Calculated properties

| formula | space group | system | theory | vacuum work function [eV] |
|---|---|---|---|---|
| Na2CuO2 | Immm | (010) surface, 9.1 Å film | DFT (PBEsol) | 3.11 |